Crystal & Symmetry & System & Functional & Result \\
\hline
Pu2Pt2Sn & P4/mbm & - & DFT-r2SCAN & average DOS within approximately ±0.2 eV of the Fermi level 0.940 states/eV per atom; degree of spin polarisation around E$_{F}$ 60.06 %; maximum local spin moment 4.763 μ_B \\
Fe6GaGe & P4/mmm & - & DFT-PBEsol & average DOS within approximately ±0.2 eV of the Fermi level 0.519 states/eV per atom; degree of spin polarisation around E$_{F}$ -61.09 %; shear modulus (VRH average) 83.54 GPa; isotropic Young's modulus in the Voigt–Reuss–Hill (VRH) scheme 220.9 GPa; elastic stiffness c11 262.4 GPa; elastic stiffness c12 179.2 GPa \\
RuRh$_{3}$Co$_{2}$ & #156 & - & mTASK & average DOS within approximately ±0.2 eV of the Fermi level 0.983 states/eV per atom; degree of spin polarisation around E$_{F}$ -17.24 %; maximum local spin moment 2.160 μ_B \\
Au$_{2}$Pb$_{5}$ & #166 & - & WC & average DOS within approximately ±0.2 eV of the Fermi level 0.540 states/eV per atom \\
Zr$_{3}$S$_{4}$Te$_{2}$ & #156 & under 3 GPa & HSE06+D3(BJ) & average DOS within approximately ±0.2 eV of the Fermi level 0.140 states/eV per atom \\
Na$_{4}$CdZnSn$_{2}$ & #12 & - & DFT (LDA) & average DOS within approximately ±0.2 eV of the Fermi level 0.276 states/eV per atom \\
W$_{2}$NbSe$_{4}$Te$_{2}$ & #156 & - & DFT-HSE06 & average DOS within approximately ±0.2 eV of the Fermi level 0.413 states/eV per atom \\
Ti$_{2}$MoGa$_{2}$ & #127 & - & DFT-r2SCAN & average DOS within approximately ±0.2 eV of the Fermi level 0.607 states/eV per atom \\